Simulation summary

A C atom (bonded to 2 H and 2 C; one of 3 alike) of intact adsorbed Y(EtCp)3 on α-cristobalite SiO2(101) with 4.9 single silanols per nm² (coverage 0.61 per nm²) was studied in HSE06 ΔSCF on r2SCAN+rVV10 geometries (remark: its lab check passed, but had no case like this), where its C 1s core-level binding energy (CLBE, from the surface's pre-adsorption vacuum level, aligned to one measured peak) equals 290.06 eV.

A C atom (bonded to H, 2 C and Ru; one of 5 alike) of intact adsorbed RuCpEt(CO)2 on hydroxylated monoclinic HfO2(-111), with 2.3 terminal OH and 2.3 bridging OH per nm² (coverage 0.76 per nm²) was studied in r2SCAN ΔSCF on r2SCAN+rVV10 geometries (remark: its lab check passed, but had no case like this), where its C 1s core-level binding energy (CLBE, from the surface's pre-adsorption vacuum level, aligned to one measured peak) equals 290.47 eV.

Within PBEsol ΔSCF on r2SCAN+rVV10 geometries, a C atom (in C12H31MoN4; bonded to N and 3 C; one of 2 alike) of reacted Mo(NtBu)2(NMe2)2 (turned into C12H31MoN4 (with H from the slab, on O)) on a-Al₂O₃ functionalized with OH at 7.2 groups/nm² (at a coverage of 0.45/nm²) (remark: its lab check passed, but had no case like this; one small patch, and a learned potential made the glass; the surface is metastable, as it has a lower form; other products may be lower) is found to have a C 1s core-level binding energy (CLBE, from the surface's pre-adsorption vacuum level, aligned to one measured peak) of 291.55 eV.